Computed values

Q: What does PBEsol on r2SCAN geometries give for the model's only Al atom bonded to two Mo and two O in the amorphous Al2O3 in a stack of amorphous Al2O3 between Mo(110) electrodes (remark: atoms' shifts narrowly missed their lab check; one small model of the interface; the stack has a lower, rebuilt form; the shift's zero is unsure by a few tenths of an eV; the frozen core made Al's shifts 12% off in test molecules)?
A: The initial-state Al 2p binding-energy shift (relative to the mean line 3 to 5.5 Å from the metal in the amorphous Al2O3) is -0.28 eV.